Computed values

orthorhombic AgNbO3 (silver niobate) (Pmc21) | at 0 K, r²SCAN | maximum clamped Pockels coefficient r^S: 70.80 pm/V | maximum clamped electro-optic figure of merit n³r: 1054.9 pm/V | highest ratio of constant-strain n³r to relative permittivity along the field: 11.78 pm/V
monoclinic KGeH3 (potassium germyl) (Cm) | G0W0 with spin-orbit coupling | calculated E_gap: 4.79 eV